## (0001)-oriented trigonal ordered GaSe₀.₅S₀.₅ surface in P3̄m1, No. 164, Se-terminated, with Ga beneath, from the bulk band edges
HSE06 results
E_vac − E_VBM: 5.71 eV